The (100) surface of MnP-type WP (Pnma) (5.8 Å film) was studied in DFT-PBE, where its DOS near EF (about ±0.2 eV) equals 0.547 states/eV per atom. Within DFT-PBEsol, the (100) surface of Sr2ScVO6 (I4/m) (8.3 Å film) is found to have a mean distance to the closest neighbouring atom of 1.967 Å, a film thickness (nucleus to nucleus) of 7.649 Å and a shortest interatomic distance d_min of 1.699 Å. Within DFT-PBEsol, monoclinic Sn2GeSi (Cm, No. 8) is found to have an average volume per atom of 21.8 Å³ per atom. Within DFT-r2SCAN, orthorhombic InAlGaAs3 (C222_1, No. 20) is found to have a me* of 0.07 m_e. Within DFT-PBE, the trigonal ScGaN2(11-20) surface (P3m1, No. 156) (5.1 Å film) is found to have an E_surf of 1.40 J m⁻². Within DFT-PBEsol, rubidium incorporated on the potassium sublattice in tetragonal K2PtH4 (I4/mmm, No. 139) (1 in 8) is found to have an a of 5.699 Å, a c-axis lattice parameter of 7.718 Å, an avg. dopant–NN distance (8 neighbors) of 2.887 Å and an atomic volume change ΔΩ/Ω0 of 1.879 %. Within DFT-PBEsol, the tetragonal HfZrO4(110) surface (I4_1/a, No. 88) (5.4 Å film) is found to have an ionisation energy of 5.31 eV. Within GFN1-xTB (tight binding), orthorhombic In3Al2P5 (Imm2, No. 44) is found to have an elastic Debye temperature θD of 323.7 K.